Calculated properties

With transition-state theory on r2SCAN+rVV10, we obtain for the reaction MoO2Cl2 → MoO2Cl* + Cl* at a full inhibitor layer of benzaldehyde (bound by benzaldehyde → C7H5O* + ½ H2; 2.0 per nm²) on clean Mo(110) surface (10 Pa gas pressure, 1.54 nm² cell) (remark: not checked against measurements; the inhibitors move aside, over an unknown barrier; the product can fall back, so it assumes a further step that takes 1 s; with estimated vibrations) a log10 of the net rate per site in s⁻¹ at 250 °C, for this reaction in the absence of competing ones of -11.9, a log10 of the net rate per site in s⁻¹ at 400 °C, for this reaction in the absence of competing ones of -9.3 and a log10 of the net rate per site in s⁻¹ at 550 °C, for this reaction in the absence of competing ones of -7.6.